| crystal | space group | system | theory | remark | result |
|---|---|---|---|---|---|
| gas-phase reaction Sb(vinyl)3 → SbH(vinyl)2 + C2H2 | - | - | r2SCAN-D4//PBE0-D3(BJ) | not checked against measurements | reaction enthalpy at 298 K 168.4 kJ mol⁻¹ |
| bare Ru(0001) surface | - | reaction Ru(chd)(CO)3 → C9H7O3Ru* + H* (by C-H scission; Ru(chd)(CO)3 = tricarbonyl(1,3-cyclohexadiene)ruthenium) at a full inhibitor layer of (dimethylamino)trimethylsilane (bound by SiMe3(NMe2) → SiC5H14N* + ½ H2; 1.9 per nm²), 1.57 nm² cell | r2SCAN+rVV10 | the inhibitors move aside, over an unknown barrier | Bader charge on the reacting Ru atom in the transition state 0.02 e; Bader charge on the reacting C atom in the transition state -0.23 e; Bader charge on the reacting H atom in the transition state 0.01 e |
| amorphous InGaZnO$_4$ (a-InGaZnO$_4$) | - | Zn atom (neighbours O at 1.92, 1.92, 2.09 and 2.32 Å; nearest metal Zn at 2.83 Å; 2.21 Å from the defect) at an O vacancy (charge +1; the missing O was bonded to 1 In, 1 Ga and 2 Zn; nearest metals Ga at 1.9 Å, Zn at 2.2 Å, Zn at 2.3 Å, In at 2.4 Å and Zn at 3.3 Å) | LAK on r2SCAN geometries | not checked against measurements; a learned potential made the glass; it may ionize in a larger cell; the isotropic part lacks core polarization; this form is never the stable one in HSE06 | Fermi contact term a$_{iso}$ for ⁶⁷Zn 18.9 MHz; ⁶⁷Zn hyperfine principal value (smallest in magnitude) 12.9 MHz; principal ⁶⁷Zn hyperfine coupling constant of intermediate magnitude 17.3 MHz; ⁶⁷Zn hyperfine coupling A$_{zz}$ (largest-magnitude principal value) 26.6 MHz |
| reaction Mo(CO)6* → Mo(CO)5* + CO* on Si-terminated tetragonal MoSi2(112) precovered with 2.4 Cl per nm² | - | 1.65 nm² cell | optB88-vdW//rev-vdW-DF2 | the same calculation in rev-vdW-DF2 missed its lab check on clean surfaces' barriers | energy barrier for the surface reaction from the adsorbed initial state 0.85 eV; reverse barrier height, E$_b$,rev, from products at infinite separation on the surface 1.42 eV; transition-state energy referenced to the vapor-phase reactant 0.14 eV |
| amorphous SiO$_2$ surface with 4.1 OH groups per nm² | - | band of the wag of CH2 bonded to C and N (mixed with the umbrella of CH3 bonded to C; 2 modes per cell) at the reacting site before the step O-H* + O-Hf(NEtMe)3* → (O)2Hf(NEtMe)2* + HNEtMe (earlier: Hf(NEtMe)4 binds at O-H and loses NEtMe as HNEtMe), 1.5 nm² cell | r2SCAN+rVV10 | not checked against measurements; one small patch, and a learned potential made the glass | surface-normal component of the infrared intensity per cell 10 km/mol |
| hydroxyl-covered monoclinic HfO$_2$($\bar{1}$11) with OH densities of 2.3 nm⁻² (terminal) and 2.3 nm⁻² (bridging) | - | surface Hf atom (bonded to 6 O, and to Cl of the adsorbate; 1.9 Å below the adsorbate-free surface's top heavy atom; one of 2 alike) beside intact adsorbed BCl3, coverage 0.76 per nm² | r2SCAN ΔSCF on r2SCAN+rVV10 geometries | its lab check passed, but had no case like this; its calibration, in a metal, may not carry over; a bond of the surface opens; less sure for a transition metal in a compound | Hf 4f7/2 core-level binding energy (CLBE, from the surface's pre-adsorption vacuum level, aligned to one measured peak) 21.40 eV |
| CSc$_3$Tl | Pm$\bar{3}$m | r2SCAN structure | r2SCAN+SOC | its Fermi surface is small, so slight doping could change this greatly | ballistic conductance per unit area across the (001) plane 0.0182 ×10¹⁵ S/m²; ballistic conductance per unit area across the (110) plane 0.0167 ×10¹⁵ S/m²; ballistic conductance per unit area across the (111) plane 0.0171 ×10¹⁵ S/m² |
| OH adsorbed on the clean Ti(0001) surface | - | coverage 0.84 per nm², intact | vdW-DF2 | the same calculation in r2SCAN+rVV10 missed its lab check; at best metastable, as a reacted form is lower in r2SCAN+rVV10 | binding energy to the surface (negative if bound) -5.52 eV |
| SrTiO$_3$/SrSnO$_3$ superlattice (perovskite structure, (001) orientation) | - | 1 and 1 cation planes in turn, stress-free, space group P1, pseudocubic axes a ≤ b | DFT (PBEsol) | not checked against measurements; functionals disagree on how polar it is; its symmetry isn't settled; omits the quantum motion that keeps real SrTiO3 non-polar | average polar displacement of Ti along a 0.075 Å; polar displacement parallel to b averaged over titanium sites 0.067 Å; polar displacement parallel to c averaged over titanium sites 0.003 Å |
| Si(001)-(2×1):H surface (termination intact outside the sites involved) | - | band of the antisymmetric deformation of SiH3 bonded to Ge (2 modes per cell) at the reacting site after the step SiH4(g) → SiH3* + H* (at the two atoms of one dimer (bare Ge and bare Ge)), 2.4 nm² cell | rev-vdW-DF2 | the product may have lower forms | harmonic freq. (intensity-weighted avg.) 906 cm-1 |
| SiGe | F-43m | recoiling Si atom, bonded to 4 Ge, 144-atom cell at 0 K, kicked about 3° off [100], 53° from pointing at a bonded neighbour, on a line that passes 1.8 Å from the Ge atom 4.2 Å ahead | r2SCAN molecular dynamics | not checked against measurements | stored energy E$_{stored}$ of the relaxed displacement damage from a primary knock-on atom of 18.8 eV 7.78 eV; stored energy E$_{stored}$ of the relaxed displacement damage from a primary knock-on atom of 20.6 eV 6.86 eV |
| H interstitial in 2:3:1 (In:Ga:Zn) amorphous In-Ga-Zn oxide | - | 174-atom sample no. 6, Fermi level at the conduction band minimum, against ½H2 | DD-PBE0 | a learned potential made the glass; not checked against measurements | formation energy of the energetically most favourable site, charge +1 -0.49 eV; lowest formation energy over sites at charge -1, considering only hydride configurations at -1 -0.13 eV |
| amorphous Al$_2$O$_3$ with a surface OH density of 7.2 nm⁻² | - | C atom (bonded to 3 H and C) of intact adsorbed Si(nPr)Cl3, coverage 0.90 per nm² | PBEsol ΔSCF on r2SCAN+rVV10 geometries | not checked against measurements; one small patch, and a learned potential made the glass; the surface is metastable, as it has a lower form; at best metastable, as a reacted form is lower; a bond of the surface opens | core-level C 1s binding-energy shift (relative to C bonded to 3 H and C in gaseous Si(nPr)Cl3) -1.06 eV |
| P segregated at the Σ9 (114)[1$\bar{1}$0] symmetric tilt grain boundary in bcc Mo | - | one solute atom per 0.84 nm² | DFT (r2SCAN) | not checked against measurements | E$_{seg}$^FS (substitutional site in bulk Mo → most stable site on either fracture surface, negative = bound) -3.18 eV |
| the reaction cyclo[C(CH2CH3)(SiH2)CHCHCHCH]* → (EtCp)* + SiH2* on Si-terminated IrSi(011) (axes b < a < c) | - | - | harmonic transition-state theory on optB88-vdW//rev-vdW-DF2 | the same calculation in rev-vdW-DF2 missed its lab check on barriers | log₁₀ of the forward rate constant k$_f$ (s⁻¹) at 200 °C 2.5; log₁₀ of the forward rate constant k$_f$ (s⁻¹) at 300 °C 4.4; log₁₀ of the forward rate constant k$_f$ (s⁻¹) at 400 °C 5.8; log10 of the reverse rate coefficient in s⁻¹ per surface site at 300 °C, for unit coverages of the reacting species 3.3 |
| gaseous MgCpEt | - | - | PBE0-D3(BJ) | - | smallest Mg-C interatomic distance, central atom to ligand 2.092 Å; largest Mg-C separation between central Mg and a ligand C 2.326 Å; q$_{IAO}$ of the central Mg 1.53 e; net atomic charge of the central magnesium atom by Bader partitioning 1.60 e |
| OH-terminated amorphous Ta$_2$O$_5$ (4.7 OH nm⁻²) | - | reaction O-H* + Ru(tmm)(CO)3 → O-Ru(CO)3(tmm·H)* (Ru(tmm)(CO)3 = tricarbonyl(trimethylenemethane)ruthenium) at a full inhibitor layer of (dimethylamino)trimethylsilane (bound by SiMe3(NMe2) + H* → SiC3H9* + C2H7N; 3.9 per nm²), 1.27 nm² cell, gas at 10 Pa | transition-state theory on optB88-vdW//r2SCAN+rVV10 | not checked against measurements; a structure isn't fully relaxed; from a constrained structure, not a true saddle; one patch of a glass that a learned potential made; the slab has a lower form; with estimated vibrations | log10 of the rate constant from the adsorbed state in s⁻¹ at 250 °C -45.9 |
| gaseous BH2⁻ | - | triplet, anion of: boron dihydride | B2GP-PLYP-D3(BJ)//ωB97X-D3(BJ) | a ground state's spin is unsure | ΔE(triplet → singlet) excluding zero-point energy 0.08 eV |
| amorphous indium gallium zinc oxide with an atomic ratio of In:Ga:Zn = 1:3:2 | - | Ga atom (bonded to 4 O at 1.84 to 1.86 Å), defect-free, quenched sample 4 | DFT (r2SCAN) | such values missed their lab check; a learned potential made the glass | ⁷¹Ga quadrupole coupling constant (C_Q) 7.1 MHz; EFG asymmetry parameter η 0.87 |
| clean Cu(100) surface after uptake of 3.9 O atoms/nm² | - | reaction H2O(g) → O(surface) + H2(g), 1.01 nm² cell | r2SCAN+rVV10 | this method missed its lab check | ΔE$_r$ averaged over coverage from 0 to this value 0.16 eV |
| β-Si$_3$N$_4$(0001) with NH$_2$ at 6.0 × 10¹⁴ cm⁻² and NH at 6.0 × 10¹⁴ cm⁻² | - | reaction N-H* + SiHCl3 → N-SiCl3* + H2 (first ligand exchange), 1.50 nm² cell | transition-state theory on rev-vdW-DF2//r2SCAN+rVV10 | r2SCAN+rVV10 missed its lab check on barriers | lg(r/s⁻¹) per vacant site for reaction from the gas phase at 100 °C and 1 Torr -8.2; lg(r/s⁻¹) per vacant site for reaction from the gas phase at 200 °C and 1 Torr -6.4; lg(r/s⁻¹) per vacant site for reaction from the gas phase at 300 °C and 1 Torr -5.3; lg(r/s⁻¹) per vacant site for reaction from the gas phase at 400 °C and 1 Torr -4.4; decadic logarithm of the unimolecular rate constant (s⁻¹) for reaction of the adsorbed complex at 100 °C -3.1; decadic logarithm of the unimolecular rate constant (s⁻¹) for reaction of the adsorbed complex at 200 °C 0.1 |
| amorphous indium gallium oxide with an atomic In:Ga ratio of 1:2 | - | In atom (bonded to 5 O; 3.88 Å from the defect) at an O vacancy (charge +2; the missing O was bonded to 1 In and 2 Ga; nearest metals Ga at 1.8 Å, Ga at 2.2 Å, In at 2.7 Å, Ga at 3.5 Å and Ga at 3.5 Å) | HSE06 on r2SCAN geometries | such values missed their lab check, which had only other elements; a learned potential made the glass; includes a lasting rearrangement of the glass | ¹¹⁵In quadrupole coupling C_Q (eQV_zz/h) -226 MHz |
| F on S's site in free-standing monolayer GaS | - | - | r2SCAN+rVV10+SOC | such values missed their lab check | (+1/0) level relative to the valence band maximum 1.47 eV; (+1/0) level's depth below the conduction band minimum 1.34 eV; position of the +1/0 defect transition level relative to E$_{vac}$ -5.03 eV; (0/−1) level relative to the valence band maximum 1.96 eV; (0/−1) level's depth below the conduction band minimum 0.84 eV; position of the 0/-1 defect transition level relative to E$_{vac}$ -4.53 eV |
| 4H-silicon carbide | P6$_3$mc | Pb-for-Si substitution (PbSi), 4H polytype, hexagonal (h) Si site, neutral | PBEsol (partly with r2SCAN force constants) + T-matrix | not checked against measurements; from a small supercell, whose images affect the defect strongly | frequency of resonant phonon scattering 3.2 THz |